- V3Mo2Rh [P4/mmm], (101) surface, 11.5 Å film: r²SCAN density of states within about 0.2 eV of the Fermi level 0.843 states/eV per atom